{"formula": "Pb7Se3Te4", "sg": "R-3m, No. 166", "case": "+1.6% uniaxial strain along [0001]", "xc": "PBEsol", "volume per atom [Å³/atom]": 31}
{"formula": "C6H11AuCl2S3", "sg": "P2_12_12_1, No. 19", "case": "+2% uniaxial strain along [001]", "xc": "r2SCAN+D3(BJ)", "electron band mass [m₀]": 2.44}